{"compound": "amorphous In-Ga-Zn oxide (In:Ga:Zn = 2:1:2)", "system": "O atom (neighbours Zn at 1.97 Å (which has 4 O), In at 2.13 Å (5 O), In at 2.20 Å (4 O), In at 2.25 Å (6 O); 3.09 Å from the defect) at an O vacancy holding one H (charge 0; as H on metal; the missing O was bonded to 2 In and 1 Zn; nearest metals Zn at 1.8 Å, In at 2.1 Å, In at 2.4 Å, Zn at 2.9 Å and Ga at 3.6 Å)", "method": "HSE06 on r²SCAN geometries", "remark": "not checked against measurements; a learned potential made the glass; this form is never the stable one in HSE06", "¹⁷O isotropic hyperfine coupling constant [MHz]": -80.0, "principal value of A(¹⁷O) with the smallest magnitude [MHz]": -59.0, "principal ¹⁷O HFCC (middle in magnitude) [MHz]": -60.0, "largest-magnitude principal component of the oxygen-17 hyperfine interaction [MHz]": -121}
{"compound": "amorphous InGaZnO_x (In/Ga/Zn molar ratio 1/3/2)", "system": "O atom (bonded to 1 In and 2 Ga at 1.84 to 2.14 Å), defect-free, quenched sample 7", "method": "HSE06 on r²SCAN geometries", "remark": "such values missed their lab check; a learned potential made the glass", "¹⁷O quadrupole coupling C_Q (eQV_zz/h) [MHz]": 5.21}